First-principles data

With r2SCAN, we obtain for a thin (110)-oriented layer of AlCr (ca. 11 Å thick, outermost aluminum exchanged for indium) (remark: doubtful) a net magnetic moment μ of 0.22 Bohr magnetons per atom.
With SOGGA11, we obtain for a neutral vacant Ge site (Va$_{\mathrm{Ge}}$) in orthorhombic GeSr$_4$Zn$_3$ (No. 25) (cell size N$_{atoms}$ = 32) an electronic DOS in a window of about ±0.4 eV centered on the Fermi energy of 0.756 states/eV per atom.
With r2SCAN, we obtain for Cd substituting for Tl in Tl2ReCl6 (Fm-3m) (1 in 8) (remark: not the ground state; doubtful) a total spin magnetic moment of the cell of 11 μ_B and a maximum atom-resolved spin moment of 2.004 μ_B.
With r2SCAN+SOC, we obtain for As at the Si position (As$_{\mathrm{Si}}$) in cubic Sc$_4$Si$_3$ (No. 220) (substitution level 1/12) an electronic DOS in a window of about ±0.4 eV centered on the Fermi energy of 0.559 states/eV per atom.